First-principles data

1. CsFeI2Br in C2/m, monoclinic: HISS (remark: doubtful: it relaxed to a cell whose proportions differ from the given one's by over 8%) hole eff. mass (directional harmonic avg.) 2.113 mₑ, largest local spin magnetic moment μ_spin 3.671 Bohr magnetons
2. LaSbO4 in I41/a, tetragonal: DFT (r2SCAN) (remark: doubtful) hole eff. mass (directional harmonic avg.) 4.014 mₑ
3. Ru4Sb3AsS4 in P1: DFT (r2SCAN) (remark: doubtful) hole eff. mass (directional harmonic avg.) 0.696 mₑ
4. Sb2Si2O7 in C2/m, monoclinic: DFT (PBEsol) (remark: doubtful: it relaxed to a cell whose proportions differ from the given one's by over 8%) hole eff. mass (directional harmonic avg.) 1.083 mₑ, maximum zone-centre phonon frequency ω_max of the modelled cell 1039 cm-1
5. AgPbI3 in Cmc21, orthorhombic: DFT (LDA) hole eff. mass (directional harmonic avg.) 1.415 mₑ
6. Zn2SiGeP4 in I-4: DFT (LDA) hole eff. mass (directional harmonic avg.) 0.268 mₑ, VRH shear modulus G 57.23 GPa, Hill-averaged Young's modulus 142.5 GPa, maximum zone-centre phonon frequency ω_max of the modelled cell 476.7 cm-1, ΔE_mix vs. I-42d ZnSiP2 and I-42d ZnGeP2 0.027 meV/atom, ν (Hill average) 0.245
7. TiSn3S3Se5 in Pm, monoclinic: r²SCAN+D3(BJ) (remark: doubtful) hole eff. mass (directional harmonic avg.) 0.786 mₑ
8. CsKPb2Br6 in Amm2: r²SCAN+D3(BJ) hole eff. mass (directional harmonic avg.) 0.670 mₑ, ΔE_mix vs. Cmcm CsPbBr3 and Cmcm KPbBr3 1.446 meV/atom
9. ordered In0.25Ga0.75Se0.75S0.25 in Pm, monoclinic: rev-vdW-DF2 hole eff. mass (directional harmonic avg.) 0.197 mₑ, VRH shear modulus G 17.10 GPa, Hill-averaged Young's modulus 42.84 GPa, ν (Hill average) 0.253
10. Cs4H3Br in Pmmm: DFT (PBEsol) (remark: doubtful) hole eff. mass (directional harmonic avg.) 0.824 mₑ
11. ordered Hf0.5Ti0.5PtSe4 in C2, monoclinic: DFT (PBEsol) (remark: doubtful: the gap is so narrow that the bands may be inverted) hole eff. mass (directional harmonic avg.) 0.560 mₑ
12. Sb2S2Te in R3m, rhombohedral: PBEsol+D3(BJ)-ATM hole eff. mass (directional harmonic avg.) 0.150 mₑ, VRH shear modulus G 31.63 GPa, Hill-averaged Young's modulus 78.92 GPa, elastic stiffness constant C11 107.7 GPa, elastic stiffness constant C12 29.39 GPa
13. FrLiAg2S2 in C2/m, monoclinic: DFT (r2SCAN) hole eff. mass (directional harmonic avg.) 0.745 mₑ, optical transition energy (median) 5.540 eV, ΔE_mix vs. P-3m1 FrLi3S2 and P-3m1 FrAg3S2 -13.91 meV/atom
14. HfZrS3Se in C2/m, sheet, 3 layers: rVV10 hole eff. mass (directional harmonic avg.) 0.236 mₑ
15. WMo2Se3Te3 in Cm, monoclinic: r²SCAN+rVV10 hole eff. mass (directional harmonic avg.) 1.185 mₑ
16. In2Al8N8SbAs in P-4: TPSS (remark: doubtful) hole eff. mass (directional harmonic avg.) 2.039 mₑ